thermal ABC-type ALD of NiSi (A = Ni(PF3)4, B = SiH4, C = H2) on Ni/Si-terminated NiSi(111), doses: 10 Pa for 2 s then 100 Pa for 10 s then 100 Pa for 10 s, with 5 s purges; a mean-field microkinetic model on rev-vdW-DF2 (worse than guessing on published processes) (remark: this model missed its lab check; no growth of NiSi; that may be false, as this functional puts deposition too far uphill); net number of Ni atoms deposited per unit area per cycle at 400 °C 0.00 atoms/nm²; net number of Si atoms deposited per unit area per cycle at 400 °C 0.00 atoms/nm²
thermally driven atomic layer deposition of NiSi2 on NiSi2(111) (Si termination) with a Ni(η5-C5H5)2 half-cycle followed by the SiH3CH3 half-cycle, doses: 10 Pa for 2 s then 100 Pa for 10 s, with 5 s purges; a mean-field microkinetic model on rev-vdW-DF2 (worse than guessing on published processes) (remark: this model missed its lab check; growth from the precursor alone may be false; the model has no sink for the precursor's carbon, so any that stays limits growth; saturation is unsure, as dense layers rebuild the surface; self-limited growth, with solid C favoured; the amount may depend on the film's assumed reach); net number of Ni atoms deposited per unit area per cycle at 400 °C 4.4 atoms/nm²; net number of Si atoms deposited per unit area per cycle at 400 °C 6.4 atoms/nm²
Ni(CO)4/purge/SiH4/purge thermal ALD cycle for Ni2Si on δ-Ni2Si(100) (Ni-terminated, axes ordered b < a < c), doses: 10 Pa for 2 s then 100 Pa for 10 s, with 5 s purges; a mean-field microkinetic model on optB88-vdW//rev-vdW-DF2 (worse than guessing on published processes) (remark: this model missed its lab check; growth from the precursor alone may be false; the model has no sink for the precursor's carbon, so any that stays limits growth; saturation is unsure, as dense layers rebuild the surface; unlimited, CVD-like growth from an endless supply of gas, off the film's composition, with solid C favoured); net number of Ni atoms deposited per unit area per cycle at 100 °C 6400 atoms/nm²; net number of Si atoms deposited per unit area per cycle at 100 °C 13000 atoms/nm²; net number of Ni atoms deposited per unit area per cycle at 200 °C 150000 atoms/nm²; net number of Si atoms deposited per unit area per cycle at 200 °C 300000 atoms/nm²; net number of Ni atoms deposited per unit area per cycle at 300 °C 170000 atoms/nm²; net number of Si atoms deposited per unit area per cycle at 300 °C 340000 atoms/nm²